AMSET without the carriers' screening of phonons (r2SCAN's bands fitted to HSE06's, with spin-orbit coupling) run on perovskite BiInO₃ in Pna2₁ finished: POP share of the total hole scattering rate at 600 K (pure crystal) = 91 %, AMSET peak σS² along the most favorable axis divided by σS² along the least favorable axis at equal p-type doping and 600 K = 1.4, (S²σ)_max for hole doping along the highest-PF axis (AMSET, T = 600 K) = 3.4 μW/(cm K²), σ (p = 10¹⁹ cm⁻³, 600 K, AMSET) = 1 S/cm, μh (p = 10¹⁹ cm⁻³, 600 K, AMSET) = 0.0 cm²/(V s)
AMSET without the carriers' screening of phonons (r2SCAN's bands fitted to HSE06's, with spin-orbit coupling) run on Sr4BiAsO in I4mm finished: POP share of the total hole scattering rate at 600 K (pure crystal) = 97 %, AMSET peak σS² along the most favorable axis divided by σS² along the least favorable axis at equal p-type doping and 600 K = 26.9, (S²σ)_max for hole doping along the highest-PF axis (AMSET, T = 600 K) = 5.8 μW/(cm K²), σ (p = 10¹⁹ cm⁻³, 600 K, AMSET) = 26 S/cm, μh (p = 10¹⁹ cm⁻³, 600 K, AMSET) = 16 cm²/(V s)
AMSET without the carriers' screening of phonons (r2SCAN's bands fitted to HSE06's, with spin-orbit coupling) run on Mg₂HgSe₃ (magnesium mercury selenide) in Cc finished: POP share of the total hole scattering rate at 600 K (pure crystal) = 95 %, AMSET peak σS² along the most favorable axis divided by σS² along the least favorable axis at equal p-type doping and 600 K = 2.4, (S²σ)_max for hole doping along the highest-PF axis (AMSET, T = 600 K) = 6.7 μW/(cm K²), σ (p = 10¹⁹ cm⁻³, 600 K, AMSET) = 5 S/cm, μh (p = 10¹⁹ cm⁻³, 600 K, AMSET) = 3 cm²/(V s)
AMSET without the carriers' screening of phonons (r2SCAN's bands fitted to HSE06's, with spin-orbit coupling) run on SrBi₂Te₄ (strontium bismuth telluride) in R-3m finished: POP share of the total hole scattering rate at 600 K (pure crystal) = 95 %, AMSET peak σS² along the most favorable axis divided by σS² along the least favorable axis at equal p-type doping and 600 K = 8.6, (S²σ)_max for hole doping along the highest-PF axis (AMSET, T = 600 K) = 3.3 μW/(cm K²), σ (p = 10¹⁹ cm⁻³, 600 K, AMSET) = 68 S/cm, μh (p = 10¹⁹ cm⁻³, 600 K, AMSET) = 25 cm²/(V s)
AMSET without the carriers' screening of phonons (r2SCAN's bands fitted to HSE06's, with spin-orbit coupling) run on ordered ZnTe₀.₅Se₀.₅ in R3m finished: POP share of the total hole scattering rate at 600 K (pure crystal) = 94 %, AMSET peak σS² along the most favorable axis divided by σS² along the least favorable axis at equal p-type doping and 600 K = 10.1, (S²σ)_max for hole doping along the highest-PF axis (AMSET, T = 600 K) = 10.7 μW/(cm K²), σ (p = 10¹⁹ cm⁻³, 600 K, AMSET) = 61 S/cm, μh (p = 10¹⁹ cm⁻³, 600 K, AMSET) = 38 cm²/(V s)
AMSET without the carriers' screening of phonons (r2SCAN's bands fitted to HSE06's, with spin-orbit coupling) run on BaSbSe₂F in P-1 finished: POP share of the total hole scattering rate at 600 K (pure crystal) = 96 %, AMSET peak σS² along the most favorable axis divided by σS² along the least favorable axis at equal p-type doping and 600 K = 382.3, (S²σ)_max for hole doping along the highest-PF axis (AMSET, T = 600 K) = 5.7 μW/(cm K²), σ (p = 10¹⁹ cm⁻³, 600 K, AMSET) = 1 S/cm, μh (p = 10¹⁹ cm⁻³, 600 K, AMSET) = 1 cm²/(V s)
AMSET without the carriers' screening of phonons (r2SCAN's bands fitted to HSE06's, with spin-orbit coupling) run on chalcopyrite CuGaTe₂ finished: POP share of the total hole scattering rate at 600 K (pure crystal) = 89 %, AMSET peak σS² along the most favorable axis divided by σS² along the least favorable axis at equal p-type doping and 600 K = 1.1, (S²σ)_max for hole doping along the highest-PF axis (AMSET, T = 600 K) = 30.2 μW/(cm K²), σ (p = 10¹⁹ cm⁻³, 600 K, AMSET) = 129 S/cm, μh (p = 10¹⁹ cm⁻³, 600 K, AMSET) = 80 cm²/(V s)
AMSET without the carriers' screening of phonons (r2SCAN's bands fitted to HSE06's, with spin-orbit coupling) run on CdBeSe2 in I-42d finished: POP share of the total hole scattering rate at 600 K (pure crystal) = 97 %, AMSET peak σS² along the most favorable axis divided by σS² along the least favorable axis at equal p-type doping and 600 K = 1.0, (S²σ)_max for hole doping along the highest-PF axis (AMSET, T = 600 K) = 9.4 μW/(cm K²), σ (p = 10¹⁹ cm⁻³, 600 K, AMSET) = 16 S/cm, μh (p = 10¹⁹ cm⁻³, 600 K, AMSET) = 10 cm²/(V s)